First-principles data

- Ta2WRu2 (I4mm), on the lattice of Ta2WMo2: DFT (r2SCAN) ρλ figure of merit for c-axis transport 10.28 10⁻¹⁶ Ω m²
- PdPtSb2 (P-3m1): DFT (r2SCAN) ρλ figure of merit for c-axis transport 12.11 10⁻¹⁶ Ω m²
- GeNiSc (P6_3mc): DFT-PBEsol ρλ figure of merit for c-axis transport 6.391 10⁻¹⁶ Ω m²
- HfNi2Si2 (I4/mmm), +1% uniaxial strain along [001]: DFT (r2SCAN) ρλ figure of merit for c-axis transport 7.143 10⁻¹⁶ Ω m², ΔE vs. the undeformed cell 0.709 meV atom⁻¹, stress along the uniaxial loading direction (positive for tension) 1.695 GPa